m-HfO2, sulfur-fluorine pair (S_{O}–F_{i}) | HSE06 hybrid DFT (remark: S_O–F_i(+5) can rearrange into a lower defect; the host may rearrange around S_O–F_i(+5); S_O–F_i(+5) may not be converged; S_O–F_i can rearrange into a lower defect) | metastable transition level ε(4+/5+) measured from the VBM 2.65 eV | metastable transition level ε(4+/5+) measured down from the CBM 3.04 eV